First-principles data

hafnium orthosilicate (HfSiO4) [P63mc], on the lattice of TiSiO4 by HSE06 -> calculated energy gap 6.50 eV; vs observed: unstrained HfSiO4 (amorphous): band gap 6.0 eV
Ga2N3Sc [Imm2], on the lattice of ScIn2N3 by SCAN -> calculated energy gap 1.73 eV
LiNbO6Sc2 [R3], +3% biaxial strain in the (0001) plane by PBEsol0+SOC -> calculated energy gap 6.09 eV
barium aluminum tantalate (Ba2AlTaO6) [Fm-3m], on the lattice of Sr2AlTaO6 by HSEsol -> calculated energy gap 5.16 eV
Al2NbTi2W [I4mm] by r2SCAN -> calculated energy gap 0.00 eV
PbZn3SSe3 [Cm] by r²SCAN50+SOC -> calculated energy gap 3.71 eV
AgGaZn2 [P4/mmm] by HSE06 -> calculated energy gap 0.00 eV
CHf6NO [P312], -1.5% uniaxial strain along [1-100] by HSE06 -> calculated energy gap 0.00 eV
AlGaHgSe4 [I-4] by HISS -> calculated energy gap 2.63 eV
NbNi [P21/m] by r2SCAN -> calculated energy gap 0.00 eV
In2Al2PAs3 [Pmm2] by HSE06 -> calculated energy gap 1.68 eV
C3Si2W [P63mc] by HSE06 -> calculated energy gap 0.00 eV
GeI2Sr4Te [P2/m] by TM (remark: doubtful: the gap is so narrow that the bands may be crossed or inverted) -> calculated energy gap 0.05 eV
Cd2MgS2Se [Imm2], at 2 GPa by PBEsol -> calculated energy gap 1.45 eV
calcium orthostannate (Ca2SnO4) [Pbam] by HSE06 -> calculated energy gap 4.50 eV; vs observed: band gap 5.05 eV
CuMgPtSc [F-43m] by PBEsol -> calculated energy gap 0.00 eV